Simulation summary

Task: estimate the evGW0@PBEsol result for Ag substituting for Bi in tetragonal zircon BiVO4 in I41/amd (1 in 8).
Answer: calculated largest E$_{g}$ near the Fermi energy 2.793 eV and calculated energy separation between the highest filled and lowest empty states 1.657 eV

Task: estimate the HSEsol result for the (110) surface of Ni5Ga4Al in P4/mmm (8.2 Å film) (remark: doubtful: it includes the strain energy of another functional's geometry).
Answer: specific surface energy 1.57 J/m2

Task: estimate the PET-OMat-S (machine-learned potential) result for the (110) surface plane of Hf$_{2}$Co$_{4}$Ga$_{3}$ in C2/m, #12 (d$_{slab}$ = 11.1 Å).
Answer: specific surface energy 1.80 J/m2

Q: What does HSE06 give for a neutral francium vacancy defect in FrSbO$_{3}$ in P$\bar{1}$, #2 (30-atom host supercell)?
A: The calculated largest E$_{g}$ near the Fermi energy is 2.406 eV, the calculated energy separation between the highest filled and lowest empty states is 2.406 eV, the total magnetization of the cell is 1 Bohr magnetons and the largest local spin magnetic moment μ$_{spin}$ is 0.580 Bohr magnetons.

Task: estimate the r2SCAN result for V7Rh in I4/mmm.
Answer: cell parameter a 4.205 Å and unit-cell parameter c 11.91 Å

Task: estimate the PBEsol result for SrMgPt$_{2}$Zn in I$\bar{4}$m2, #119.
Answer: electronic density of states near the Fermi level (within about 0.4 eV) 0.350 states/eV per atom

Task: estimate the rMS-RPBEl result for a neutral copper-on-indium antisite defect (12-fold site) in YCuIn$_{5}$ in P4/mmm, #123 (28-atom host supercell).
Answer: electronic density of states near the Fermi level (within about 0.4 eV) 0.426 states/eV per atom

Task: estimate the r2SCAN result for a neutral Se-on-Te antisite (3-fold site) in a sheet of Te2Se (48-atom cell).
Answer: calculated largest E$_{g}$ near the Fermi energy 0.858 eV and calculated energy separation between the highest filled and lowest empty states 0.858 eV